Simulation summary

| compound | system | theory | remark | Ge 3d5/2 core-level binding energy (CLBE, from the surface's pre-adsorption vacuum level, aligned to one measured peak) [eV] | Ge 3d5/2 core-level shift with respect to the substrate line [eV] |
|---|---|---|---|---|---|
| bare Ge(100) in the p(2×2) buckled-dimer reconstruction | surface Ge atom (bonded to 3 Ge, and to N of the adsorbate; 0.5 Å below the adsorbate-free surface's top heavy atom; one of 2 alike) beside the adsorbed product of the step Zr(NMe2)4 → Zr(NMe2)3* + NMe2*, coverage = 0.78/nm2 | HSE06 ΔSCF on r²SCAN+rVV10 geometries | its lab check passed, but had no case like this; a 3p hole stands in for the 3d one; the product may have lower forms | 33.97 | 0.15 |